{"formula": "Nb2AlC MAX phase", "measured": "a = 3.1, c = 13.8 Å (MAX phase)", "xc": "rVV10", "a-axis length [Å]": 3.132, "c [Å]": 13.992}